First-principles data

## CH2CHCCH* -> CHCHCCH* + H* on IrSi(011) with Si termination, in the b < a < c setting
r2SCAN+rVV10//rev-vdW-DF2 results
remark: not checked against measurements
reaction energy at infinite separation of the adsorbed species: -0.02 eV

## HCHO* → CH2* + O* on Al/Rh-terminated RhAl(110)
rev-vdW-DF2 results
remark: not checked against measurements
reaction energy at infinite separation of the adsorbed species: -0.38 eV

## CH2C(CH)O(a) → CH2C(C)O(a) + H(a) on the Ru(10-11) facet
r2SCAN+rVV10//rev-vdW-DF2 results
remark: not checked against measurements
reaction energy at infinite separation of the adsorbed species: -0.64 eV

## a-Na2Si2O5, reaction Si-O + H2O → Si-OH + H-O of one molecule with one Si-O bond, at one 1.56 Å bond picked as typical, with the attacked Si bonded to 4 O, and the leaving O to 1 Si and 3 Na at angles of 112°, 113° and 144° to the bond
r2SCAN on r2SCAN+rVV10 geometries results
remark: the same calculation in r2SCAN+rVV10 missed its lab check on reaction energies; a learned potential made the glass; other bonds change too; the search is unsure in glasses with a metal; the attacked bond doesn't fully break; includes a lasting rearrangement of the glass
ΔE_rxn (vs. free molecule + empty glass, negative = favourable): 0.25 eV

## reaction Mo(CH3C(CH2)(CH3)N)* → Mo* + CH3C(CH2)(CH3)N* on Si-terminated hexagonal MoSi2(10-11)
RPBE//rev-vdW-DF2 results
remark: this method puts whole depositions too far uphill
reaction energy at infinite separation of the adsorbed species: 1.00 eV

## SiBr3CH3(a) → SiBr2CH3(a) + Br(a) on the W(110) facet
r2SCAN+rVV10//rev-vdW-DF2 results
remark: not checked against measurements
reaction energy at infinite separation of the adsorbed species: -2.88 eV

## clean Si(001)-(2×1) with a top layer of Ge, reaction Pb (adatom) + Ge (top layer) → Pb (top layer) + Ge (adatom) (an adatom's exchange into the top layer), 2.36 nm² cell
rev-vdW-DF2//r2SCAN+rVV10 results
remark: not checked against measurements
ΔE_rxn: 0.68 eV
reaction energy to the product at the most stable site found: 0.33 eV

## amorphous HfO2 with 6.7×10¹⁴ OH/cm², reaction PhPO3H2 → C6H6O3P* + H* (by O-H scission; PhPO3H2 = phenylphosphonic acid), 1.19 nm² cell
r2SCAN+rVV10 results
remark: not checked against measurements; one patch of a glass that a learned potential made
ΔE_rxn (separated reactants → adsorbed products): -2.56 eV

## a-Si3N4 with 4.3 NH2/nm² and 4.3 NH/nm², reaction [C2H3O2]* + Hf(OiPr)4 → OiPr* + [C2H3O2]Hf(OiPr)3 (Hf(OiPr)4 = tetraisopropoxohafnium) at a full inhibitor layer of acetic acid (bound by AcOH + NH2* → C2H3O2* + NH3; 4.3 per nm²), less one molecule per cell,, 1.16 nm² cell
ωB97M-V//r2SCAN+rVV10 results
remark: not checked against measurements; its edge-sharing tetrahedra may be unusually reactive; one patch of a glass that a learned potential made; the slab has a lower form
ΔE_rxn (separated reactants → adsorbed products): -1.46 eV
ΔE, separated reactants → separated products: -0.45 eV

## Ta(NH)Cl5* → TaCl5* + NH* on the N-terminated ε-TaN(10-11) surface
optB88-vdW//rev-vdW-DF2 results
remark: this method puts whole depositions too far uphill
reaction energy at infinite separation of the adsorbed species: -1.23 eV

## clean silicon (001) 2×1 surface with one arsenic atom in the nearest like top-layer site not bonded to the site, reaction PH3(g) → PH2* + H* (dissociative adsorption) at the two atoms of one dimer (bare Si and bare Si), 2.36 nm² cell
HSE06-D3(BJ)//r2SCAN+rVV10 results
remark: not checked against measurements
energy of reaction, from isolated reactants to product: -2.48 eV

## the reaction Ir(acac)2* + O* → Ir(CH3C(O)CC(CH3)O)(acac)* + OH* on Ir(211), acac: acetylacetonate
optB88-vdW//rev-vdW-DF2 results
remark: this method puts whole depositions too far uphill
reaction energy at infinite separation of the adsorbed species: -0.29 eV

## scission of the bond between Al and CH3CH(CH2)CH3 in Al(CH3CH(CH2)CH3)2(acac)* giving Al(CH3CH(CH2)CH3)(acac)* + CH3CH(CH2)CH3* on the Al/Ni-terminated NiAl(110) slab, acac: acetylacetonate
rev-vdW-DF2 results
remark: this method puts whole depositions too far uphill
reaction energy at infinite separation of the adsorbed species: -0.20 eV

## bare (100) face of TiN, reaction MoCl5 → MoCl4* + Cl* at a full inhibitor layer of pyrrole (bound by pyrrole → C4H4N* + ½ H2; 3.9 per nm²), less one molecule per cell,, 1.78 nm² cell
r2SCAN+rVV10 results
remark: not checked against measurements; the inhibitors move aside, over an unknown barrier
ΔE_rxn (separated reactants → adsorbed products): -3.38 eV

## amorphous La2Si2O7, reaction Si-O + H2O → Si-OH + H-O of one molecule with one Si-O bond, at one 1.6 Å bond picked as typical, with the attacked Si bonded to 4 O, and the leaving O to 1 Si and 2 La at angles of 124° and 134° to the bond
PBE0-D3(BJ) on r2SCAN+rVV10 geometries results
remark: the same calculation in r2SCAN+rVV10 missed its lab check on reaction energies; a learned potential made the glass; other bonds change too; the search is unsure in glasses with a metal
ΔE_rxn (vs. free molecule + empty glass, negative = favourable): 0.33 eV

## SiOCH, modeled as methylated amorphous SiO2 with 2.8 Si-CH3 and 1.4 OH per nm², reaction O-[C4H12NSi]* + Ta(NMe2)5 → O-Ta(NMe2)4* + [C4H12NSi]NMe2 (Ta(NMe2)5 = pentakis(dimethylamido)tantalum) at a full inhibitor layer of bis(dimethylamino)dimethylsilane (bound by SiMe2(NMe2)2 + H* → SiC4H12N* + C2H7N; 0.7 per nm²), 1.45 nm² cell
optB88-vdW//r2SCAN+rVV10 results
remark: not checked against measurements; one patch of a glass that a learned potential made; the slab may have a lower form
ΔE_rxn (separated reactants → adsorbed products): -0.74 eV
ΔE, separated reactants → separated products: -0.41 eV

## amorphous Al2O3 with 7.2 OH per nm², reaction HfCp2Me2 → Hf(C5H5)2Me* + Me* (HfCp2Me2 = bis(cyclopentadienyl)dimethylhafnium), 1.11 nm² cell
rev-vdW-DF2//r2SCAN+rVV10 results
remark: not checked against measurements; one patch of a glass that a learned potential made; other bonds change too; the slab has a lower form
ΔE, separated reactants → adsorbed products, annealed surface: -1.29 eV

## H-covered Si(001)-2×1, strained by +3.0% in its plane, reaction C (second layer) + Si (top layer) → C (top layer) + Si (second layer) (direct exchange between the top two layers; the two bonded atoms swap places directly, with no adatom or vacancy to help), 2.51 nm² cell
HSE06-D3(BJ)//r2SCAN+rVV10 with a ωB97M-V cluster correction results
remark: not checked against measurements
ΔE_rxn: -0.60 eV

## the reaction CH3C(C)CH3* → CH3C(C)CH2* + H* on Ni(111)
r2SCAN+rVV10//rev-vdW-DF2 results
remark: not checked against measurements
reaction energy at infinite separation of the adsorbed species: 0.03 eV

## reaction Mo(N(CH3)2)4* → Mo(N(CH3)2)3* + N(CH3)2* on Mo(110)
r2SCAN+rVV10//rev-vdW-DF2 results
remark: this method puts whole depositions too far uphill
reaction energy at infinite separation of the adsorbed species: -1.57 eV

## the reaction CH3N* → CH2N* + H* on Co/Si-terminated CoSi(100)
optB88-vdW//rev-vdW-DF2 results
remark: not checked against measurements
reaction energy at infinite separation of the adsorbed species: 0.44 eV

## reaction Al(Me-amd)(CH3)2* → Al(Me-amd)(CH3)* + CH3* on Rh(111), Me-amd: N,N'-dimethylacetamidinate
RPBE//rev-vdW-DF2 results
remark: this method puts whole depositions too far uphill
reaction energy at infinite separation of the adsorbed species: -0.21 eV

## CH2N* → HCN* + H* on Al/Sc-terminated Al3Sc(111)
rev-vdW-DF2 results
remark: not checked against measurements
reaction energy at infinite separation of the adsorbed species: 0.25 eV

## cyclo[C(O)CCCHCHCHCHCH](ads) → CCCHCHCHCHCHCO(ads) on Cu(111)
rev-vdW-DF2 results
remark: not checked against measurements
reaction energy at infinite separation of the adsorbed species: 0.29 eV